PBEsol run on Fe₅Ni₇ (Cmmm) (remark: without LO-TO splitting) finished: highest Γ-point phonon frequency = 301 cm⁻¹
HSE06 run on TaAl₂ (Fddd) finished: calculated energy gap = 0.0 eV
MACE-MPA-0 (machine-learned potential) run on Y₂BiO₂ (I4/mmm) finished: bulk elastic modulus = 67 GPa
PET-OMat-S (machine-learned potential) run on Au₂CdGeS₃Se (Cm) finished: mean atomic volume = 25 A^3/atom
MS2 run on ordered Rb₂Al₂.₅In₀.₅ (Imm2), +2% biaxial strain in the (001) plane finished: calculated energy gap = 0.3 eV
WC run on CdAg₃ (P6₃/mmc) finished: density of states within about 0.2 eV of the Fermi energy = 0.259 states/eV per atom
r²SCAN run on ordered GaSb₀.₂₅As₀.₇₅ (Cm), -1.5% uniaxial strain along [001] finished: a = 15.16 Å, cell parameter along the b axis = 4.100 Å, lattice constant c = 6.953 Å, crystallographic density D_x = 5.405 g cm⁻³, avg. NN distance r_NN = 2.470 Å, shortest Ga nearest-neighbour distance = 2.431 Å
MACE-MPA-0 (machine-learned potential) run on ordered Cd₀.₈Mg₀.₂O (I4/m) finished: softest optical mode frequency at q = 0 (negative if unstable) = 81.44 cm⁻¹
evGW@r2SCAN run on CuCd₂GaSe₄ (Pmn2₁) finished: calculated minimum direct energy gap = 0.990 eV, median energy of optical excitations = 5.394 eV
HSE06 run on HfO2 (P42/nmc), +4.5% shear strain between [001] and [110] finished: calculated energy gap = 6.4 eV; vs observed: unstrained HfO2 (monoclinic, P21/c): band gap = 5.7 eV
GLLB-SC run on PbCl2-type cadmium(II) fluoride finished: m_e* = 0.43 m_0; vs observed: CdF2 (Fm-3m): electron mass = 0.4 m_e
PBEsol run on ZnAl₂S₂TeSe (P1) finished: harmonic mean of the directional hole effective masses = 0.902 m_0, median energy of optical excitations = 5.360 eV
WC run on MnNi₆Ga (P4/mmm), -1.6% uniaxial strain along [001] finished: magnetic moment = 0.6 μ_B/atom
PBEsol run on K2MnCl4Br2 (I4/mmm), +1.2% uniaxial strain along [001] finished: m_e* = 0.67 m_0
PBEsol run on RbYbBr₃ (Pm3̄m) finished: formation energy = -2.1 eV atom⁻¹
evGW0@r2SCAN run on ordered AlP₀.₅As₀.₅ (Pmn2₁), -2.4% uniaxial strain along [010] finished: calculated energy gap = 2.4 eV